At the PW91 level, WVO4 (I-4m2) shows a net magnetic moment of 0.4 μB/atom.

At the r²SCAN level, Sr3Co2O5Cl2 (I4/mmm) (-0.75% uniaxial strain along [110]) (remark: doubtful) shows a net magnetic moment of 0.6 μB/atom.

At the PBE+U level, Sr4TiV2O10 (I4/mmm) shows a net magnetic moment of 0.1 μB/atom.

At the revPBE level, HfCo3Al2 (P6/mmm) shows a net magnetic moment of 0.2 μB/atom.